DFT results

formula  system  method  remark  reaction energy (from the separated reactants to the separated products) [eV]  reaction energy (from the separated reactants to the adsorbed products, before desorption) [eV]
amorphous SiO2 with 4.1 F per nm²  etch step (*O)SiF3 + ClF3(g) → *OClF2 + SiF4(g) (ClF3 breaking the last Si-O back bond; once the site has reacted with 1 HF), at the Si that starts bonded to F at 1.56, F at 1.57, F at 1.57 and O at 1.61 Å, whose 1.61 Å bond breaks, 1.45 nm² cell  HSE06-D3(BJ)//r2SCAN+rVV10 with a ωB97M-V cluster correction  not checked against measurements; one patch of a glass that a learned potential made; one site of one small amorphous model; other bonds change too; the surface is metastable, as it has a lower form  0.11  -0.26